First-principles data

Compound & Space group & Functional & Result \\
\hline
Ir₂RhYB & P4/mmm, #123 & DFT-r2SCAN & nearest neighbours (Ir–B) 2.09 Å; nearest neighbours (Rh–B) 2.11 Å; nearest neighbours (Y–Rh) 2.95 Å \\
In₂Rh₄YLa & P6̄m2, #187 & DFT-r2SCAN & nearest neighbours (Rh–In) 2.71 Å; nearest neighbours (Y–Rh) 2.97 Å; nearest neighbours (La–Rh) 3.04 Å \\
InZnNa₂F₈ & P2/m, #10 & DFT-r2SCAN & nearest neighbours (Zn–F) 1.83 Å; nearest neighbours (In–F) 2.01 Å; nearest neighbours (Na–F) 2.20 Å \\
Sn₃CaBr₈ & R3̄m, #166 & r2SCAN+rVV10 & nearest neighbours (Ca–Br) 2.90 Å; nearest neighbours (Sn–Br) 2.99 Å \\
Th₂Rb₇P₆Se₂₁ & P1̄, #2 & r2SCAN+rVV10 & nearest neighbours (P–Se) 2.13 Å; nearest neighbours (Th–Se) 2.94 Å; nearest neighbours (Rb–Se) 3.33 Å \\
Sr2Rh3AuSn4 & P-4m2 & DFT-r2SCAN & nearest neighbours (Rh–Sn) 2.60 Å; nearest neighbours (Au–Sn) 2.71 Å; nearest neighbours (Sr–Rh) 3.48 Å \\
SrBi2O4 & I41 & DFT-r2SCAN & nearest neighbours (Bi–O) 2.10 Å; nearest neighbours (Sr–O) 2.54 Å \\
GdO₂H & P2₁/m, #11 & DFT-r2SCAN & nearest neighbours (O–H) 0.96 Å; nearest neighbours (Gd–O) 2.30 Å \\
Sn₄AuPt₃Ba₂ & P4̄m2, #115 & DFT-r2SCAN & nearest neighbours (Pt–Sn) 2.70 Å; nearest neighbours (Au–Sn) 2.75 Å; nearest neighbours (Ba–Pt) 3.56 Å \\
AuYCaSe₃ & Cmcm, #63 & DFT-r2SCAN & nearest neighbours (Au–Se) 2.57 Å; nearest neighbours (Y–Se) 2.89 Å; nearest neighbours (Ca–Se) 3.00 Å \\
SrUO₈Te₂ & C2/m, #12 & r2SCAN+rVV10 & nearest neighbours (U–O) 1.82 Å; nearest neighbours (Te–O) 1.84 Å; nearest neighbours (Sr–O) 2.46 Å \\
SnMgDy & I4/mmm, #139 & DFT-r2SCAN & nearest neighbours (Mg–Sn) 3.08 Å; nearest neighbours (Dy–Sn) 3.13 Å \\
NpTb₂N₄ & Pbam, #55 & DFT-r2SCAN & nearest neighbours (Np–N) 2.02 Å; nearest neighbours (Tb–N) 2.34 Å \\
Al₃Zn₄AgCa₂ & P4̄m2, #115 & DFT-r2SCAN & nearest neighbours (Zn–Al) 2.50 Å; nearest neighbours (Ag–Zn) 2.62 Å; nearest neighbours (Ca–Zn) 3.21 Å \\
ZnCuPt₂Sc₄ & R3̄m, #166 & DFT-r2SCAN & nearest neighbours (Sc–Cu) 2.79 Å; nearest neighbours (Sc–Pt) 2.81 Å; nearest neighbours (Sc–Zn) 2.86 Å \\
Rb12KO7 & R-3 & r2SCAN+rVV10 & nearest neighbours (Rb–O) 2.66 Å; nearest neighbours (K–O) 3.07 Å \\
In₃AgSr₂ & Cm, #8 & DFT-r2SCAN & nearest neighbours (Ag–In) 2.85 Å; nearest neighbours (In–In) 2.95 Å; nearest neighbours (Sr–In) 3.39 Å \\
Fr2NpO3 & Cmc21 & r2SCAN+U & nearest neighbours (Np–O) 2.04 Å; nearest neighbours (Fr–O) 3.07 Å \\
RuFeYB₂ & I4̄m2, #119 & DFT-r2SCAN & nearest neighbours (Fe–B) 2.14 Å; nearest neighbours (Ru–B) 2.14 Å; nearest neighbours (Y–B) 2.90 Å \\
In₃Ti₂Zr₄C₃ & C2/c, #15 & DFT-r2SCAN & nearest neighbours (Ti–C) 2.15 Å; nearest neighbours (Zr–C) 2.27 Å; nearest neighbours (In–In) 3.09 Å \\
Hf2NbGe6 & C222 & DFT-r2SCAN & nearest neighbours (Ge–Ge) 2.70 Å; nearest neighbours (Nb–Ge) 2.72 Å; nearest neighbours (Hf–Ge) 2.74 Å \\
Zr5Al2Sb & I4/mcm & DFT-r2SCAN & nearest neighbours (Al–Al) 2.73 Å; nearest neighbours (Zr–Al) 2.87 Å; nearest neighbours (Zr–Sb) 3.02 Å \\
AgLuSi & P6̄2m, #189 & DFT-r2SCAN & nearest neighbours (Ag–Si) 2.63 Å; nearest neighbours (Lu–Si) 2.89 Å \\
GaScBa₂Se₅ & Cmc2₁, #36 & r2SCAN+rVV10 & nearest neighbours (Ga–Se) 2.35 Å; nearest neighbours (Sc–Se) 2.59 Å; nearest neighbours (Ba–Se) 3.21 Å \\